Simulation summary

- dicobalt boride (Co2B) (space group I4/mcm), ε_biax = -1.2% in the (001) plane: PBEsol net magnetization 0.60 μB/atom [experiment: unstrained Co2B (Al2Cu type, I4/mcm): saturation moment per atom = 0.507 μB (bulk magnetic measurements)]
- Rb3SbF6 (space group R3), ε_biax = -2% in the (0001) plane: PBEsol cell volume per atom 20.4 Å³/atom